## rhombohedral LaYAl2O6 (R32), +1.2% [0001] uniaxial strain
vdW-DF-cx results
calculated lowest direct band-gap energy E_dir: 4.676 eV

## Sc2GaAlO6 (P-6m2)
RPBE results
calculated lowest direct band-gap energy E_dir: 3.495 eV